Computed values

formula  space group  functional  result
Ta9TlGaTe4 (tantalum thallium gallium telluride)  #123  DFT-r2SCAN  density 11.75 g/cm³; energy above competing phases 161 meV/atom; cohesive energy 5.84 eV/atom; states at Fermi level 0.67 per eV per atom
YReN2 (yttrium rhenium nitride)  #62  revTPSS  density 10.79 g/cm³; states at Fermi level 0.14 per eV per atom
Mg2PdTe2 (magnesium palladium telluride)  #122  DFT-r2SCAN  density 5.78 g/cm³; energy above competing phases 58 meV/atom; cohesive energy 3.25 eV/atom
Zr30NiIn4CBi18  P31m  DFT-r2SCAN  density 9.54 g/cm³; energy above competing phases 15 meV/atom; cohesive energy 4.82 eV/atom; states at Fermi level 0.37 per eV per atom
Ca3CdSe3S  #221  r²SCAN+rVV10  density 4.28 g/cm³; cohesive energy 4.32 eV/atom
Li2ZnSe2  Pmm2  r²SCAN+rVV10  density 4.04 g/cm³; energy above competing phases 37 meV/atom; cohesive energy 3.21 eV/atom
Hf3Mo2Si3 (hafnium molybdenum silicide)  #193  DFT-r2SCAN  density 10.21 g/cm³; energy above competing phases 64 meV/atom; cohesive energy 6.26 eV/atom; states at Fermi level 0.33 per eV per atom
La2CuGa3 intermetallic  #191  DFT-r2SCAN  density 6.55 g/cm³; energy above competing phases 25 meV/atom; cohesive energy 4.02 eV/atom; states at Fermi level 0.62 per eV per atom
KPb6MoS24 (potassium lead molybdenum sulfide)  #6  r²SCAN+rVV10  density 4.34 g/cm³; energy above competing phases 156 meV/atom; cohesive energy 3.35 eV/atom; states at Fermi level 0.22 per eV per atom
Sc4TaN4  P3m1  DFT-r2SCAN  density 6.25 g/cm³; energy above competing phases 94 meV/atom; cohesive energy 6.65 eV/atom; states at Fermi level 0.16 per eV per atom
Mn9Al intermetallic  #4  DFT-r2SCAN  density 6.10 g/cm³; energy above competing phases 20 meV/atom; cohesive energy 3.32 eV/atom; states at Fermi level 0.62 per eV per atom
KLiGeAs2  #119  DFT-r2SCAN  density 3.86 g/cm³; energy above competing phases 36 meV/atom; cohesive energy 2.90 eV/atom
Hf2Te11 (hafnium telluride)  #38  r²SCAN+D4  density 6.35 g/cm³; energy above competing phases 23 meV/atom; states at Fermi level 0.07 per eV per atom
Ti3Cr2Ge3 (titanium chromium germanide)  #193  DFT-r2SCAN  density 6.40 g/cm³; energy above competing phases 30 meV/atom; cohesive energy 4.56 eV/atom; states at Fermi level 0.87 per eV per atom
Li6PbZnF12 (lithium lead zinc fluoride)  #148  r²SCAN+rVV10  density 4.06 g/cm³; energy above competing phases 82 meV/atom; cohesive energy 4.03 eV/atom
Ca7Cu8NiO16 (calcium copper nickel oxide)  #25  DFT-HSE06  density 4.89 g/cm³; energy above competing phases 50 meV/atom
TbYF6 (terbium yttrium fluoride)  #150  DFT-r2SCAN  density 6.52 g/cm³; energy above competing phases 24 meV/atom
Li2CaMg2HfN4  #164  r²SCAN+rVV10  density 4.94 g/cm³; energy above competing phases 84 meV/atom; cohesive energy 4.66 eV/atom
Hf3NbC4 (hafnium niobium carbide)  #65  DFT-r2SCAN  density 11.57 g/cm³; energy above competing phases 1 meV/atom; cohesive energy 8.02 eV/atom; states at Fermi level 0.19 per eV per atom
MgNiO3 (magnesium nickel oxide)  #163  r²SCAN+U+rVV10  density 4.71 g/cm³; energy above competing phases 92 meV/atom
Sc2NiGe6 (scandium nickel germanide)  #12  BEEF-vdW  density 5.97 g/cm³; energy above competing phases 24 meV/atom; states at Fermi level 0.27 per eV per atom
KClF  #139  DFT-r2SCAN  density 2.37 g/cm³; energy above competing phases -19 meV/atom; cohesive energy 3.03 eV/atom
Rb11Hg(COS)(OCN)11  #1  r²SCANh  density 3.04 g/cm³; energy above competing phases 95 meV/atom
Gd2RhAg intermetallic  #123  DFT-r2SCAN  density 9.73 g/cm³; energy above competing phases 4 meV/atom; cohesive energy 4.61 eV/atom; states at Fermi level 0.62 per eV per atom